{"compound": "freestanding Hf0.5Zr0.5O2 membrane with (101) faces and 8 cation layers, derived from the polar oIII polymorph (Pca2_1)", "system": "polar axis c, Hf and Zr in alternate planes, at -1.5% biaxial strain, bare, faces named by its polarization as cut", "method": "r²SCAN on r²SCAN+rVV10 geometries", "remark": "not checked against measurements", "energy of the equally strained crystal that it was cut from relative to the bulk monoclinic (P21/c) phase without strain [meV per cation]": 79.5}